Calculated properties

- bulk Al2O3 (R-3c), etch reaction 1/2 Al2O3(s) + 3 Hdmae(g) → Al(dmae)3(g) + 1.5 H2O(g) (dmae = 2-dimethylaminoethoxide): RPBE//r2SCAN+rVV10 (remark: only r2SCAN+rVV10 has a lab check's verdict) overall reaction energy per atom removed 0.80 eV